Relaxed structures from a DFT study of these cases:
- a Zn vacancy with added H near the interface of amorphous Al2O3 on ZnO(11-20)
- a Zn vacancy near the interface of amorphous Al2O3 on ZnO(11-20)

They can include metastable forms and reference structures, such as a clean host or a free molecule. Learned potentials proposed many of the starting structures, and made any amorphous part.

A periodic cell (Al50O139Zn63, net moment 2 μB), relaxed in r2SCAN:
252
Lattice="11.2082 0 0 0 10.4233 0 0 0 24.4161" pbc="T T T"
Zn 7.531 2.706 0.259
O 3.945 7.169 0.522
O 9.672 1.735 0.59
Zn 3.829 5.168 0.622
O 7.559 10.061 0.601
Zn 9.552 10.203 0.591
O 7.543 4.617 0.707
O 3.783 2.087 0.846
Zn 1.864 2.623 0.787
O 1.868 4.627 0.759
O 9.471 7.289 0.847
Zn 1.994 7.925 0.776
Zn 7.636 7.944 0.831
O 1.992 9.826 0.8
Zn 3.739 0.08 0.935
Zn 9.299 5.258 0.941
O 6.719 2.098 2.185
Zn 6.721 0.144 2.307
Zn 10.338 2.536 2.252
O 4.724 4.665 2.293
Zn 6.632 5.221 2.258
Zn 4.82 7.821 2.271
O 4.869 9.811 2.343
O 10.373 9.782 2.347
Zn 1.023 10.415 2.345
O 1.03 1.979 2.381
Zn 4.879 2.699 2.398
O 10.401 4.534 2.373
O 1.123 7.194 2.431
O 6.677 7.219 2.363
Zn 10.477 7.827 2.441
Zn 1.028 5.242 2.468
O 3.898 1.984 3.941
O 9.461 1.979 3.919
Zn 7.602 2.641 3.853
O 7.572 4.614 3.923
O 3.908 7.226 3.922
O 7.596 9.808 3.909
Zn 3.891 0 3.964
Zn 9.463 0.003 3.958
Zn 2.023 2.59 3.968
O 2.018 4.569 4
Zn 3.866 5.249 3.962
Zn 9.446 5.186 3.995
O 9.475 7.167 4
Zn 7.609 7.822 3.98
Zn 2.042 7.852 4.028
O 2.017 9.82 3.97
O 6.698 1.97 5.497
Zn 10.42 2.585 5.53
O 1.077 1.961 5.571
Zn 4.831 2.6 5.567
O 4.808 4.582 5.555
O 10.42 4.562 5.585
Zn 1.076 5.195 5.618
Zn 6.674 5.214 5.554
O 1.088 7.174 5.615
O 6.687 7.192 5.604
Zn 4.82 7.82 5.587
Zn 10.424 7.794 5.605
O 4.817 9.794 5.566
O 10.41 9.775 5.567
Zn 1.071 10.411 5.582
Zn 6.684 10.412 5.552
Zn 7.638 2.57 7.119
O 7.633 4.548 7.14
O 3.905 1.943 7.165
O 9.502 1.934 7.151
Zn 2.04 2.565 7.178
O 2.025 4.54 7.204
Zn 3.885 5.19 7.194
Zn 9.499 5.166 7.223
O 9.493 7.147 7.215
O 3.899 7.163 7.201
Zn 2.034 7.786 7.237
Zn 7.627 7.788 7.23
O 2.018 9.764 7.174
O 7.632 9.764 7.158
Zn 3.894 10.385 7.23
Zn 9.492 10.384 7.203
O 6.738 1.912 8.744
O 4.913 9.68 8.682
O 1.099 1.92 8.785
Zn 10.439 2.521 8.774
Zn 4.868 2.554 8.778
O 10.433 4.497 8.824
O 4.841 4.572 8.781
Zn 1.099 5.122 8.845
Zn 6.696 5.164 8.754
O 1.116 7.095 8.841
Zn 10.474 7.754 8.812
O 10.402 9.73 8.817
Zn 1.087 10.365 8.797
Zn 6.688 10.362 8.801
O 6.709 7.137 8.857
Zn 4.824 7.779 8.864
Zn 2.13 2.506 10.344
Zn 7.669 2.529 10.342
O 7.65 4.504 10.327
O 9.518 1.814 10.379
O 3.992 2.23 10.413
O 9.537 7.075 10.407
Zn 2.116 7.739 10.432
O 1.755 9.595 10.379
O 7.649 9.67 10.381
O 2.009 4.54 10.466
Zn 3.923 5.042 10.465
Zn 9.525 5.083 10.478
O 3.965 7.09 10.486
Zn 7.662 7.693 10.471
Zn 9.536 10.243 10.526
Zn 10.536 2.381 11.927
O 1.205 1.803 11.984
O 6.797 1.834 12.024
Zn 6.79 5.086 12.018
Zn 6.778 10.244 12.032
Zn 4.867 2.423 12.083
O 10.505 4.347 12.069
O 4.915 4.53 12.135
Zn 10.456 7.608 12.058
Zn 4.846 7.782 12.129
Zn 1.131 10.226 12.072
Zn 1.136 5.114 12.171
O 1.186 7.133 12.222
O 6.729 7.084 12.244
O 10.423 9.59 12.216
O 4.994 9.704 12.493
O 8.011 4.127 13.141
O 9.214 6.519 13.203
O 2.525 9.416 13.202
O 2.46 4.206 13.346
O 7.967 9.328 13.312
O 9.327 1.532 13.413
O 3.625 1.656 13.407
Al 7.77 2.437 13.405
Al 2.076 2.47 13.424
O 3.73 6.788 13.437
Al 9.664 4.827 13.647
Al 4.006 5.029 13.626
Al 7.845 7.577 13.586
Al 2.25 7.737 13.551
Al 9.591 9.947 13.915
Al 3.799 10.409 13.946
O 0.642 2.845 14.36
O 0.213 5.515 14.359
O 11.144 0.26 14.6
O 5.346 9.996 14.687
O 6.803 1.949 14.789
Al 10.434 1.953 14.832
O 9.951 8.338 14.83
O 4.911 4.176 14.872
O 9.549 3.684 15.069
Al 11.145 7.045 15.149
O 1.377 8.081 15.106
Al 1.31 4.303 15.342
O 7.528 7.34 15.344
Al 6.837 0.228 15.369
O 8.603 10.398 15.549
O 2.628 0.259 15.582
O 2.771 5.513 15.694
Al 1.056 9.83 15.658
Al 6.179 3.192 15.922
O 2.46 2.993 16.026
O 6.884 4.841 16.245
Al 3.796 4.106 16.301
O 4.984 7.672 16.327
Al 8.992 7.814 16.278
Al 6.33 6.512 16.426
O 10.198 1.825 16.604
O 10.304 6.66 16.645
Al 9.97 3.574 16.786
Al 3.197 1.5 16.858
O 4.714 2.614 16.903
O 0.34 4.387 16.883
Al 3.456 6.706 16.973
O 6.371 0.035 17.059
Al 9.52 0.205 17.096
O 11.172 9.745 17.192
O 7.316 2.731 17.327
O 4.557 5.336 17.489
Al 5.046 9.094 17.62
O 1.751 6.79 17.73
O 8.767 8.792 17.705
O 3.94 0.029 17.835
Al 7.434 4.554 17.912
Al 0.191 5.901 17.987
O 7.218 6.577 18.002
Al 7.05 1.248 18.211
O 9.199 4.425 18.162
O 2.158 1.556 18.433
O 3.901 7.864 18.413
O 8.706 0.743 18.614
Al 11.129 9.023 18.848
O 2.801 4.127 18.903
Al 7.617 8.081 18.874
Al 1.346 3.024 19.103
Al 4.519 4.493 19.07
O 10.713 7.299 19.129
O 6.164 9.088 19.141
Al 2.854 0.112 19.198
O 6.276 4.15 19.234
Al 2.381 7.631 19.15
O 1.655 9.221 19.314
O 10.882 2.378 19.366
O 0.412 4.743 19.417
Al 9.989 3.944 19.752
O 6.311 1.462 19.904
Al 9.703 1.255 20.091
O 10.41 9.942 20.185
O 8.664 2.771 20.323
Al 5.749 10.246 20.441
Al 6.988 3.12 20.524
O 2.198 6.63 20.499
O 8.174 7.725 20.502
Al 9.821 6.955 20.645
Al 2.321 4.791 20.68
O 3.943 10.293 20.656
O 4.2 4.728 20.809
O 1.771 3.021 20.884
O 9.495 5.227 20.916
O 6.889 4.374 21.809
O 11.046 7.641 21.773
O 6.66 9.648 21.837
O 1.396 0.145 22.032
O 10.15 1.159 21.975
Al 10.892 9.908 21.956
Al 5.3 5.077 22.122
Al 1.617 7.09 22.149
Al 7.117 7.781 22.119
Al 1.653 1.951 22.216
O 5.472 6.837 22.151
Al 3.155 10.105 22.338
O 1.826 5.264 22.374
Al 8.659 4.936 22.509
O 2.949 8.265 22.538
O 3.313 1.568 22.724
O 8.486 6.784 22.791
O 8.793 3.295 23.118
Al 10.124 2.254 23.374
Al 4.591 7.918 23.414
O 10.165 9.218 23.445
O 0.68 2.744 23.509
O 4.636 4.17 23.518
O 6.133 1.573 23.625
O 10.305 5.32 23.608
Al 10.227 7.361 23.562
O 4.527 9.806 23.58
Al 6.369 10.162 23.607
Al 4.562 2.393 23.675
Al 0.846 5.093 23.786
O 6.403 8.247 23.811
O 0.881 6.992 23.92

A periodic cell (Al50O139Zn63, charge +3, net moment 1 μB), relaxed in r2SCAN:
252
Lattice="11.2082 0 0 0 10.4233 0 0 0 24.4161" pbc="T T T"
Zn 7.53 2.566 0.326
O 3.921 7.159 0.525
O 9.583 1.753 0.586
Zn 3.8 5.159 0.615
O 7.525 10.057 0.642
Zn 9.518 10.201 0.596
Zn 1.837 2.614 0.795
O 1.845 4.619 0.76
O 9.44 7.267 0.848
Zn 1.968 7.913 0.761
Zn 7.614 7.944 0.845
O 1.973 9.809 0.831
Zn 3.718 0.076 0.946
O 3.757 2.082 0.863
O 7.594 4.472 0.872
Zn 9.318 5.247 0.934
O 6.664 2.068 2.241
Zn 6.668 0.114 2.347
Zn 10.294 2.524 2.267
O 4.7 4.653 2.295
Zn 6.583 5.218 2.304
Zn 4.778 7.812 2.259
Zn 0.981 10.405 2.349
O 0.98 1.968 2.383
Zn 4.823 2.682 2.426
O 10.374 4.522 2.388
O 1.084 7.19 2.421
O 6.641 7.195 2.366
Zn 10.442 7.825 2.439
O 4.82 9.799 2.383
O 10.324 9.785 2.362
Zn 1.002 5.239 2.458
O 9.408 1.972 3.935
Zn 7.548 2.622 3.894
O 7.535 4.604 3.933
Zn 3.816 5.248 3.944
O 3.861 7.226 3.917
O 3.841 1.973 3.978
Zn 1.963 2.583 3.971
O 1.976 4.562 3.999
Zn 9.415 5.179 3.996
O 9.429 7.159 3.996
Zn 7.568 7.814 3.986
Zn 1.993 7.852 4.014
O 1.962 9.82 3.991
O 7.533 9.797 3.967
Zn 3.84 10.414 3.99
Zn 9.4 10.42 3.97
O 6.639 1.978 5.547
O 4.762 4.588 5.54
Zn 0.956 -0.001 5.551
Zn 6.632 0.002 5.599
O 1.011 1.971 5.588
Zn 4.773 2.611 5.586
Zn 10.344 2.579 5.554
O 10.367 4.557 5.593
Zn 1.018 5.198 5.592
Zn 6.627 5.209 5.566
O 1.027 7.175 5.602
O 6.639 7.188 5.615
Zn 4.78 7.823 5.551
Zn 10.366 7.799 5.596
O 4.76 9.801 5.643
O 10.304 9.779 5.619
O 7.591 4.551 7.15
Zn 3.731 0.023 7.158
O 9.432 1.928 7.192
O 3.839 1.971 7.219
Zn 1.964 2.61 7.169
Zn 7.572 2.574 7.168
O 1.97 4.577 7.202
Zn 3.83 5.214 7.153
Zn 9.451 5.179 7.216
O 3.839 7.206 7.18
O 9.439 7.165 7.223
Zn 1.965 7.805 7.199
Zn 7.578 7.797 7.221
O 1.906 9.777 7.154
O 7.492 9.779 7.282
Zn 9.398 10.379 7.263
O 4.842 4.65 8.716
Zn 1 10.418 8.742
O 1.062 1.945 8.816
O 6.635 1.902 8.802
Zn 10.378 2.548 8.788
Zn 4.817 2.64 8.782
O 10.382 4.52 8.824
Zn 1.026 5.181 8.814
Zn 6.698 5.206 8.767
Zn 4.774 7.612 8.828
Zn 10.399 7.774 8.809
O 1.064 7.18 8.85
O 6.679 7.205 8.894
O 10.37 9.757 8.911
Zn 6.622 10.383 8.919
O 4.445 9.683 8.952
O 2.315 9.622 10.139
O 3.684 10.142 10.137
Zn 2.078 2.635 10.316
O 7.64 4.509 10.33
O 9.462 1.823 10.4
Zn 7.617 2.533 10.376
O 9.51 7.11 10.431
Zn 2.127 7.565 10.413
O 3.983 2.684 10.515
O 1.913 4.656 10.456
Zn 3.901 4.84 10.469
Zn 9.521 5.103 10.5
O 3.951 6.962 10.451
Zn 7.654 7.761 10.497
O 7.451 9.737 10.551
Zn 9.435 10.267 10.594
O 1.233 1.777 11.929
Zn 10.545 2.385 11.902
Zn 10.486 7.642 12.049
O 6.773 1.865 12.101
O 10.542 4.345 12.063
Zn 6.866 5.058 12.05
Zn 4.926 7.124 12.053
O 10.594 9.633 12.149
Zn 1.264 10.244 12.117
Zn 4.906 2.606 12.206
Zn 1.14 5.184 12.215
O 1.26 7.258 12.211
O 4.955 4.733 12.262
O 6.808 7.097 12.268
Zn 6.745 10.291 12.337
O 2.815 9.485 13.079
O 8.086 4.133 13.15
O 9.3 6.512 13.195
O 8.161 9.276 13.199
Al 2.094 2.511 13.34
O 2.511 4.215 13.258
O 9.379 1.521 13.412
O 3.639 1.694 13.402
Al 7.832 2.459 13.451
O 3.771 6.834 13.538
Al 2.36 7.851 13.523
Al 7.953 7.571 13.589
Al 9.736 4.829 13.653
Al 3.953 5.069 13.818
Al 9.694 9.96 13.902
Al 3.815 0.112 14.123
O 5.569 10.14 14.109
O 0.707 2.853 14.34
O 0.302 5.527 14.338
O 0.038 0.285 14.578
O 6.871 1.985 14.832
Al 10.492 1.969 14.828
O 10.059 8.357 14.795
O 4.923 4.097 14.916
O 9.611 3.68 15.058
Al 0.044 7.067 15.133
O 1.467 8.159 15.052
Al 6.85 0.24 15.302
O 7.61 7.382 15.333
Al 1.332 4.274 15.378
O 8.622 10.361 15.506
O 2.728 0.24 15.615
O 2.854 5.472 15.612
Al 1.091 9.854 15.706
Al 6.211 3.211 15.956
O 2.469 2.977 16.101
O 6.901 4.878 16.245
O 5.03 7.702 16.303
Al 9.085 7.861 16.255
Al 3.823 4.064 16.367
Al 6.411 6.569 16.411
O 10.204 1.811 16.583
O 10.383 6.693 16.614
Al 9.97 3.562 16.799
O 0.342 4.386 16.875
O 6.322 0.036 16.96
Al 3.23 1.513 16.961
O 4.748 2.585 16.96
Al 3.513 6.704 16.96
Al 9.507 0.206 17.093
O 11.197 9.76 17.182
O 7.333 2.758 17.346
O 4.551 5.324 17.505
O 1.798 6.764 17.682
O 8.814 8.816 17.693
Al 5.062 9.093 17.651
O 3.957 0.028 17.889
Al 7.444 4.599 17.926
Al 0.218 5.901 17.978
O 7.244 6.615 18.004
Al 7.009 1.248 18.179
O 9.212 4.452 18.154
O 3.932 7.849 18.403
O 2.153 1.53 18.474
O 8.673 0.753 18.595
Al 11.146 9.034 18.847
O 2.812 4.097 18.909
Al 7.656 8.116 18.875
Al 1.344 3.012 19.122
Al 4.52 4.5 19.097
O 10.742 7.304 19.107
Al 2.399 7.609 19.129
O 6.206 9.141 19.122
Al 2.857 0.097 19.249
O 6.282 4.183 19.238
O 10.867 2.382 19.337
O 1.672 9.197 19.303
O 0.427 4.742 19.408
Al 9.999 3.954 19.741
O 6.3 1.477 19.889
Al 9.688 1.261 20.077
O 10.412 9.957 20.169
O 8.669 2.791 20.336
Al 6.983 3.127 20.507
O 2.193 6.624 20.487
O 8.196 7.744 20.505
Al 5.756 10.264 20.454
Al 9.842 6.972 20.617
Al 2.311 4.784 20.687
O 3.952 10.282 20.686
O 4.189 4.722 20.829
O 1.746 3.02 20.9
O 9.51 5.247 20.896
O 6.89 4.381 21.802
O 11.036 7.664 21.769
O 6.652 9.648 21.851
O 1.382 0.141 22.034
O 10.117 1.159 21.973
Al 10.873 9.906 21.954
Al 5.295 5.077 22.13
Al 1.607 7.093 22.137
Al 7.109 7.783 22.121
Al 1.641 1.944 22.229
O 5.467 6.838 22.157
O 1.812 5.27 22.375
Al 3.143 10.1 22.356
Al 8.648 4.949 22.453
O 2.932 8.26 22.549
O 3.3 1.564 22.743
O 8.46 6.766 22.805
O 8.759 3.32 23.128
Al 10.1 2.254 23.368
Al 4.574 7.91 23.417
O 0.651 2.723 23.523
O 4.653 4.167 23.538
O 10.135 9.223 23.453
O 10.285 5.294 23.612
Al 10.203 7.369 23.558
O 4.509 9.797 23.604
Al 6.347 10.147 23.623
O 6.123 1.558 23.66
Al 4.55 2.389 23.694
Al 0.833 5.092 23.783
O 6.393 8.242 23.823
O 0.846 6.986 23.918

A periodic cell (Al50O139Zn63, charge +1, net moment 1 μB), relaxed in r2SCAN:
252
Lattice="11.2082 0 0 0 10.4233 0 0 0 24.4161" pbc="T T T"
Zn 7.524 2.698 0.259
O 3.93 7.162 0.521
O 9.632 1.733 0.592
Zn 3.809 5.16 0.624
O 7.538 10.053 0.62
Zn 9.53 10.2 0.598
O 7.528 4.607 0.706
Zn 1.837 2.617 0.789
O 1.846 4.625 0.761
O 9.451 7.287 0.85
Zn 1.982 7.924 0.78
Zn 7.617 7.942 0.842
O 1.978 9.824 0.806
Zn 3.725 0.079 0.947
O 3.761 2.085 0.858
Zn 9.28 5.254 0.941
O 6.689 2.091 2.204
Zn 6.699 0.14 2.321
Zn 10.308 2.528 2.254
O 4.703 4.656 2.294
Zn 6.611 5.207 2.254
Zn 4.802 7.813 2.26
Zn 1.001 10.412 2.344
O 1.001 1.974 2.387
Zn 4.85 2.69 2.413
O 10.377 4.525 2.376
O 1.1 7.186 2.427
O 6.654 7.207 2.367
Zn 10.456 7.822 2.441
O 4.848 9.802 2.36
O 10.352 9.778 2.356
Zn 1.002 5.234 2.468
O 9.43 1.971 3.928
Zn 7.572 2.635 3.865
O 7.547 4.607 3.928
Zn 3.835 5.245 3.945
O 3.879 7.223 3.912
O 7.564 9.8 3.933
O 3.868 1.975 3.967
Zn 1.989 2.583 3.97
O 1.992 4.561 4.002
Zn 9.42 5.177 3.99
O 9.449 7.158 4
Zn 7.587 7.813 3.977
Zn 2.014 7.851 4.017
O 1.991 9.819 3.984
Zn 3.866 10.416 3.964
Zn 9.432 10.42 3.958
O 6.66 1.972 5.523
Zn 10.38 2.578 5.537
O 4.776 4.582 5.544
Zn 4.802 7.814 5.548
O 1.043 1.959 5.583
Zn 4.797 2.608 5.581
O 10.392 4.554 5.586
Zn 1.043 5.192 5.604
Zn 6.646 5.203 5.551
O 1.061 7.17 5.605
O 6.66 7.184 5.61
Zn 10.396 7.786 5.598
O 4.79 9.791 5.598
O 10.363 9.767 5.584
Zn 1.015 10.409 5.574
Zn 6.658 10.421 5.561
Zn 3.773 0.012 7.128
Zn 7.598 2.575 7.136
O 7.611 4.546 7.143
O 9.455 1.928 7.166
O 3.872 1.957 7.217
Zn 1.986 2.58 7.182
O 1.99 4.549 7.207
Zn 3.842 5.193 7.16
Zn 9.477 5.166 7.214
O 9.472 7.146 7.219
O 3.866 7.192 7.177
Zn 1.984 7.792 7.221
Zn 7.615 7.776 7.211
O 1.956 9.768 7.189
O 7.565 9.757 7.202
Zn 9.456 10.378 7.213
O 4.853 4.628 8.729
O 1.059 1.922 8.796
O 6.681 1.903 8.784
Zn 10.39 2.52 8.781
Zn 4.836 2.594 8.803
O 10.38 4.494 8.831
Zn 1.037 5.148 8.826
Zn 6.717 5.167 8.762
O 1.069 7.115 8.824
Zn 4.821 7.546 8.822
Zn 10.435 7.775 8.813
O 4.81 9.658 8.758
Zn 1.021 10.361 8.829
O 6.728 7.162 8.89
O 10.309 9.744 8.87
Zn 6.816 10.384 8.865
O 4.377 10.236 9.931
Zn 2.067 2.557 10.322
O 7.641 4.499 10.35
O 9.467 1.814 10.402
Zn 7.629 2.526 10.377
O 3.9 6.974 10.421
O 9.529 7.098 10.437
Zn 2.091 7.735 10.397
O 1.835 9.606 10.351
O 3.971 2.673 10.514
O 1.895 4.587 10.469
Zn 3.862 4.834 10.452
Zn 9.525 5.099 10.496
Zn 7.676 7.749 10.495
O 7.506 9.723 10.551
Zn 9.486 10.248 10.597
Zn 10.523 2.393 11.914
O 1.194 1.807 11.961
Zn 6.835 5.063 12.046
Zn 4.875 7.16 12.02
Zn 1.227 10.229 12.03
O 6.752 1.863 12.095
O 10.514 4.354 12.085
Zn 10.487 7.644 12.063
Zn 4.876 2.583 12.2
Zn 1.129 5.185 12.192
O 10.491 9.624 12.227
O 4.922 4.719 12.255
O 6.766 7.102 12.262
O 1.23 7.212 12.257
Zn 6.712 10.287 12.295
O 2.78 9.481 13.135
O 8.044 4.145 13.173
O 9.257 6.524 13.209
O 2.465 4.229 13.316
O 8.057 9.296 13.284
O 9.343 1.539 13.425
O 3.609 1.711 13.424
Al 2.055 2.516 13.359
Al 7.798 2.464 13.451
O 3.757 6.834 13.537
Al 2.331 7.848 13.534
Al 7.899 7.572 13.6
Al 9.704 4.84 13.668
Al 3.942 5.07 13.799
Al 9.648 9.957 13.916
Al 3.774 0.118 14.132
O 5.522 10.152 14.122
O 0.676 2.849 14.376
O 0.252 5.525 14.37
O 11.192 0.286 14.615
O 6.835 1.986 14.83
Al 10.455 1.968 14.843
O 10.012 8.356 14.826
O 4.902 4.121 14.927
O 9.578 3.688 15.078
Al 0.008 7.072 15.145
O 1.435 8.154 15.078
Al 6.827 0.231 15.285
O 7.57 7.36 15.35
Al 1.312 4.288 15.374
O 8.599 10.39 15.528
O 2.69 0.258 15.637
O 2.827 5.495 15.644
Al 1.061 9.857 15.708
Al 6.187 3.208 15.962
O 2.451 2.994 16.115
O 6.88 4.868 16.262
O 5.004 7.708 16.311
Al 9.045 7.836 16.27
Al 3.801 4.086 16.373
Al 6.368 6.552 16.432
O 10.19 1.822 16.607
O 10.356 6.688 16.635
Al 9.964 3.571 16.808
O 0.334 4.391 16.892
O 6.3 0.035 16.955
Al 3.204 1.527 16.965
O 4.725 2.603 16.97
Al 3.482 6.716 16.968
Al 9.497 0.208 17.097
O 11.178 9.758 17.2
O 7.314 2.748 17.35
O 4.544 5.345 17.514
Al 5.044 9.106 17.647
O 1.772 6.774 17.705
O 8.787 8.807 17.696
O 3.94 0.04 17.895
Al 7.431 4.579 17.934
Al 0.195 5.903 17.995
O 7.22 6.609 18.014
Al 7.001 1.238 18.182
O 9.198 4.45 18.165
O 3.91 7.865 18.408
O 2.14 1.541 18.487
O 8.661 0.74 18.601
O 2.803 4.111 18.913
Al 7.635 8.112 18.877
Al 11.125 9.022 18.856
Al 1.331 3.026 19.131
Al 4.513 4.505 19.102
O 10.714 7.296 19.128
Al 2.385 7.617 19.143
O 6.188 9.143 19.12
O 6.27 4.175 19.246
Al 2.841 0.102 19.256
O 1.653 9.202 19.312
O 10.861 2.383 19.353
O 0.411 4.742 19.421
Al 9.98 3.95 19.759
O 6.286 1.474 19.889
Al 9.679 1.258 20.085
O 10.395 9.949 20.171
O 8.651 2.778 20.315
Al 6.977 3.125 20.524
O 2.193 6.625 20.495
O 8.176 7.745 20.502
Al 5.747 10.265 20.456
Al 2.312 4.788 20.703
Al 9.814 6.962 20.651
O 3.944 10.281 20.684
O 4.186 4.728 20.833
O 1.75 3.025 20.904
O 9.489 5.235 20.916
O 6.881 4.373 21.814
O 11.042 7.666 21.766
O 6.653 9.653 21.844
O 1.387 0.136 22.018
O 10.132 1.153 21.965
Al 10.876 9.901 21.951
Al 5.296 5.075 22.14
Al 1.607 7.1 22.147
Al 7.11 7.785 22.125
Al 1.639 1.939 22.227
O 5.467 6.837 22.151
O 1.808 5.275 22.382
Al 3.145 10.1 22.362
Al 8.654 4.937 22.512
O 2.942 8.262 22.542
O 3.299 1.56 22.736
O 8.484 6.789 22.783
O 8.789 3.296 23.111
Al 10.107 2.241 23.374
Al 4.583 7.914 23.418
O 10.144 9.223 23.447
O 0.662 2.709 23.521
O 4.625 4.165 23.528
O 6.12 1.569 23.637
O 10.291 5.327 23.611
Al 10.208 7.37 23.568
O 4.517 9.8 23.597
Al 6.357 10.16 23.62
Al 4.547 2.388 23.689
Al 0.831 5.121 23.798
O 6.395 8.244 23.812
O 0.863 7.007 23.919
